Computed values

Formula, Symmetry, expt., Functional, Lattice constant a [Å]
B20 AlPt, P213, a = 4.866 Å (FeSi type), r2SCAN+D4, 4.865
L12 TaRh3, Pm-3m, a = 3.86 Å (L1_2), HSE06 hybrid DFT, 3.844